1. MgHfCo₄ (space group #216): r²SCAN highest magnetic moment on any atom 1.64 Bohr magnetons, saturation magnetization 0.79 T, magnitude of the spin polarization at the Fermi level 62 %, magnetic energy difference ΔE = E_other − EFM (lowest-energy other order) 63 meV per magnetic atom
2. YSc₂Te (space group #62): r²SCAN (remark: the magnetic order is undecided) highest magnetic moment on any atom 0.35 Bohr magnetons, saturation magnetization 0.02 T, magnitude of the spin polarization at the Fermi level 2 %
3. W3Mn20C6 (space group R-3m): r²SCAN (remark: the magnetic order is undecided) highest magnetic moment on any atom 2.94 Bohr magnetons, saturation magnetization 0.00 T, magnitude of the spin polarization at the Fermi level 0.00 %, magnetic energy difference ΔE = E_other − EFM (lowest-energy other order) -36 meV per magnetic atom
4. FeGe₈As₇Te₂₀ (space group #8): r²SCAN+rVV10 highest magnetic moment on any atom 3.57 Bohr magnetons, saturation magnetization 0.00 T, magnetic energy difference ΔE = E_other − EFM (lowest-energy other order) -17 meV per magnetic atom
5. Gd7LuMo12O48 (space group Cm): r²SCAN (remark: the magnetic order is undecided) highest magnetic moment on any atom 6.86 Bohr magnetons, saturation magnetization 0.07 T, magnetic energy difference ΔE = E_other − EFM (lowest-energy other order) 0.0 meV per magnetic atom
6. Mn₃Nb₆O₁₁ (space group #164): r²SCAN+U (remark: the magnetic order is undecided) highest magnetic moment on any atom 4.21 Bohr magnetons, saturation magnetization 0.00 T, magnetic energy difference ΔE = E_other − EFM (lowest-energy other order) -29 meV per magnetic atom
7. Bi₇FeSb₂₄Se₄₈ (space group #8): r²SCAN+rVV10 (remark: the magnetic order is undecided) highest magnetic moment on any atom 3.63 Bohr magnetons, saturation magnetization 0.00 T, magnetic energy difference ΔE = E_other − EFM (lowest-energy other order) -1 meV per magnetic atom
8. Be26PdSe27 (space group F-43m): HSEsol (remark: the magnetic order is undecided) highest magnetic moment on any atom 0.69 Bohr magnetons, saturation magnetization 0.03 T